DFT results

| formula | symmetry | case | method | result |
|---|---|---|---|---|
| GdNi2O4 | I41/a | - | HSE06 hybrid DFT | largest local spin magnetic moment μ<sub>spin</sub> 6.943 μ_B |
| monoclinic Ca<sub>2</sub>Pt<sub>2</sub>In<sub>3</sub>Sn | Cm, no. 8 | Zn at the In position (next to 5 Ca, 3 In, 3 Pt and 1 Sn), 16.7% Zn | mBEEF | average DOS within approximately ±0.4 eV of the Fermi level 0.368 states/eV per atom |
| trigonal NaLiNb<sub>2</sub>Se<sub>4</sub> | P-3m1, no. 164 | neutral missing Nb atom, 32-atom cell, from the pure elements | SevenNet-l3i5 (machine-learned potential) | energy of formation 3.2 eV |
| alpha-Sn | Fd-3m | Fe substituting for Sn, 6.25% Fe | HSEsol | average DOS within approximately ±0.4 eV of the Fermi level 0.190 states/eV per atom; total spin magnetic moment of the cell 3.974 μ_B; largest local spin magnetic moment μ<sub>spin</sub> 3.636 μ_B |